Simulation summary

compound & space group & system & theory & result \\
\hline
Fe$_{4}$AlGa$_{3}$Ge$_{4}$ & #107 & - & SevenNet-l3i5 (machine-learned potential) & polycrystalline shear wave velocity 2.250 km s⁻¹; θ$_{D}$ from the mean sound velocity 307.7 K \\
HfRu2B2 & I4/mmm & at 12 GPa & DFT (r2SCAN) & volume 11.5 Å3/atom \\